1. ordered GaAs0.5Sb0.5 [P3m1, no. 156]: SevenNet-0 (machine-learned potential) softest optical mode frequency at q = 0 (negative if unstable) 51.55 cm^-1